Computed values

Crystal & Space group & Method & Remark & Result \\
\hline
La2FeAlO6 & C2/m & MACE-MPA-0 (machine-learned potential) & without LO-TO splitting & top zone-centre optical mode 587 cm⁻¹ \\
hafnium molybdenum selenide (HfMoSe4) & P-3m1 & PBE+D3(BJ) & - & V/N 21.9 Å3/atom \\
Hg$_5$SSe$_4$ & I-4m2 & PBEsol & - & V/N 28.3 Å3/atom \\
marcasite-type RuP$_2$ & - & HSE06 & - & calculated lowest direct bandgap 1.788 eV \\